At the r²SCAN+rVV10 level, Zn0.74Si0.26O1.26 glass (remark: a learned potential made the glass; this method failed its lab check; its conductivities tend to be low) shows an Allen–Feldman thermal conductivity κ_AF at T = 100 K of 0.410 W/(m·K), an Allen–Feldman thermal conductivity κ_AF at T = 150 K of 0.513 W/(m·K), an Allen–Feldman thermal conductivity κ_AF at T = 200 K of 0.578 W/(m·K), an Allen–Feldman thermal conductivity κ_AF at T = 250 K of 0.623 W/(m·K), an Allen–Feldman thermal conductivity κ_AF at T = 400 K of 0.698 W/(m·K) and an Allen–Feldman thermal conductivity κ_AF at T = 500 K of 0.723 W/(m·K).

According to r²SCAN+rVV10, As5Ge10Te85 glass (remark: a learned potential made the glass; this method failed its lab check; its conductivities tend to be low) has an Allen–Feldman thermal conductivity κ_AF at T = 100 K of 0.119 W/(m·K), an Allen–Feldman thermal conductivity κ_AF at T = 150 K of 0.123 W/(m·K), an Allen–Feldman thermal conductivity κ_AF at T = 200 K of 0.124 W/(m·K), an Allen–Feldman thermal conductivity κ_AF at T = 250 K of 0.125 W/(m·K), an Allen–Feldman thermal conductivity κ_AF at T = 400 K of 0.125 W/(m·K) and an Allen–Feldman thermal conductivity κ_AF at T = 500 K of 0.126 W/(m·K).

At the r²SCAN+rVV10 level, Hf0.54Zr0.33Al0.13O1.935 glass (remark: a learned potential made the glass; this method failed its lab check; its conductivities tend to be low) shows an Allen–Feldman thermal conductivity κ_AF at T = 600 K of 1.06 W/(m·K).

According to r²SCAN+rVV10, Ga0.63Zn0.37O1.315 glass (remark: a learned potential made the glass; this method failed its lab check; its conductivities tend to be low) has an Allen–Feldman thermal conductivity κ_AF at T = 600 K of 0.908 W/(m·K).

According to r²SCAN+rVV10, amorphous Hf89Ta11 oxide (remark: a learned potential made the glass; this method failed its lab check; its conductivities tend to be low) has an Allen–Feldman thermal conductivity κ_AF at T = 100 K of 0.410 W/(m·K), an Allen–Feldman thermal conductivity κ_AF at T = 150 K of 0.568 W/(m·K), an Allen–Feldman thermal conductivity κ_AF at T = 200 K of 0.690 W/(m·K), an Allen–Feldman thermal conductivity κ_AF at T = 250 K of 0.781 W/(m·K), an Allen–Feldman thermal conductivity κ_AF at T = 400 K of 0.930 W/(m·K) and an Allen–Feldman thermal conductivity κ_AF at T = 500 K of 0.976 W/(m·K).

According to r²SCAN+rVV10, amorphous As24Sb21Ge9Se46 (remark: a learned potential made the glass; this method failed its lab check; its conductivities tend to be low) has an Allen–Feldman thermal conductivity κ_AF at T = 600 K of 0.147 W/(m·K).

According to r²SCAN+rVV10, amorphous Al76Zr24 oxide (remark: a learned potential made the glass; this method failed its lab check; its conductivities tend to be low) has an Allen–Feldman thermal conductivity κ_AF at T = 600 K of 1.52 W/(m·K).

According to r²SCAN+rVV10, C0.42Si0.42N0.16 glass (mass density 2.716 g cm⁻³) (remark: a learned potential made the glass; this method failed its lab check; its conductivities tend to be low) has an Allen–Feldman thermal conductivity κ_AF at T = 600 K of 1.53 W/(m·K).

At the r²SCAN+rVV10 level, Zn0.43Sn0.37In0.2O1.47 glass (remark: a learned potential made the glass; this method failed its lab check; its conductivities tend to be low) shows an Allen–Feldman thermal conductivity κ_AF at T = 600 K of 0.908 W/(m·K).

At the r²SCAN+rVV10 level, Ti0.75Bi0.25O1.875 glass (remark: a learned potential made the glass; this method failed its lab check; its conductivities tend to be low) shows an Allen–Feldman thermal conductivity κ_AF at T = 100 K of 0.413 W/(m·K), an Allen–Feldman thermal conductivity κ_AF at T = 150 K of 0.614 W/(m·K), an Allen–Feldman thermal conductivity κ_AF at T = 200 K of 0.762 W/(m·K), an Allen–Feldman thermal conductivity κ_AF at T = 250 K of 0.868 W/(m·K), an Allen–Feldman thermal conductivity κ_AF at T = 400 K of 1.04 W/(m·K) and an Allen–Feldman thermal conductivity κ_AF at T = 500 K of 1.09 W/(m·K).

At the r²SCAN+rVV10 level, Hf0.85Ti0.15O2 glass (remark: a learned potential made the glass; this method failed its lab check; its conductivities tend to be low) shows an Allen–Feldman thermal conductivity κ_AF at T = 600 K of 1.04 W/(m·K).

According to r²SCAN+rVV10, amorphous Si82Zr18 oxynitride with 67% N (remark: a learned potential made the glass; this method failed its lab check; its conductivities tend to be low) has an Allen–Feldman thermal conductivity κ_AF at T = 600 K of 1.33 W/(m·K).

At the r²SCAN+rVV10 level, Ge22Sb22Se56 glass (remark: a learned potential made the glass; this method failed its lab check; its conductivities tend to be low) shows an Allen–Feldman thermal conductivity κ_AF at T = 100 K of 0.146 W/(m·K), an Allen–Feldman thermal conductivity κ_AF at T = 150 K of 0.155 W/(m·K), an Allen–Feldman thermal conductivity κ_AF at T = 200 K of 0.159 W/(m·K), an Allen–Feldman thermal conductivity κ_AF at T = 250 K of 0.160 W/(m·K), an Allen–Feldman thermal conductivity κ_AF at T = 400 K of 0.163 W/(m·K) and an Allen–Feldman thermal conductivity κ_AF at T = 500 K of 0.163 W/(m·K).

According to r²SCAN+rVV10, amorphous Al60Sr40 oxide (remark: a learned potential made the glass; this method failed its lab check; its conductivities tend to be low) has an Allen–Feldman thermal conductivity κ_AF at T = 100 K of 0.417 W/(m·K), an Allen–Feldman thermal conductivity κ_AF at T = 150 K of 0.571 W/(m·K), an Allen–Feldman thermal conductivity κ_AF at T = 200 K of 0.677 W/(m·K), an Allen–Feldman thermal conductivity κ_AF at T = 250 K of 0.751 W/(m·K), an Allen–Feldman thermal conductivity κ_AF at T = 400 K of 0.871 W/(m·K) and an Allen–Feldman thermal conductivity κ_AF at T = 500 K of 0.910 W/(m·K).

According to r²SCAN+rVV10, (Na2O)0.121(K2O)0.135(BaO)0.159(Al2O3)0.043(P2O5)0.542 glass (remark: a learned potential made the glass; this method failed its lab check; its conductivities tend to be low) has an Allen–Feldman thermal conductivity κ_AF at T = 100 K of 0.295 W/(m·K), an Allen–Feldman thermal conductivity κ_AF at T = 150 K of 0.353 W/(m·K), an Allen–Feldman thermal conductivity κ_AF at T = 200 K of 0.392 W/(m·K), an Allen–Feldman thermal conductivity κ_AF at T = 250 K of 0.421 W/(m·K), an Allen–Feldman thermal conductivity κ_AF at T = 400 K of 0.476 W/(m·K) and an Allen–Feldman thermal conductivity κ_AF at T = 500 K of 0.497 W/(m·K).

At the r²SCAN+rVV10 level, amorphous Si60Al27B13 oxide (remark: a learned potential made the glass; this method failed its lab check; its conductivities tend to be low) shows an Allen–Feldman thermal conductivity κ_AF at T = 100 K of 0.438 W/(m·K), an Allen–Feldman thermal conductivity κ_AF at T = 150 K of 0.613 W/(m·K), an Allen–Feldman thermal conductivity κ_AF at T = 200 K of 0.736 W/(m·K), an Allen–Feldman thermal conductivity κ_AF at T = 250 K of 0.825 W/(m·K), an Allen–Feldman thermal conductivity κ_AF at T = 400 K of 0.985 W/(m·K) and an Allen–Feldman thermal conductivity κ_AF at T = 500 K of 1.04 W/(m·K).